Simulation summary

Cu (copper) [Fm-3m, no. 225], solute Mo on the (111) surface, Mo adsorbed on the terrace, one atom every 7.6 Å along the step direction, unreconstructed stepped (332) surface with 11.7 Å wide terraces separated by close-packed, {111}-microfaceted B steps by DFT-PBEsol → height relative to the unrelaxed terrace 1.90 Å, shortest Mo-Cu interatomic distance 2.44 Å